| Formula | Case | Functional | Computed Eg (at the transition state) [eV] |
|---|---|---|---|
| wurtzite GaN | (0001) film at +2% biaxial strain, lowest unconstrained path found for polarization reversal in 48 formula units | HSE06 on r2SCAN+rVV10 geometries | 2.89 |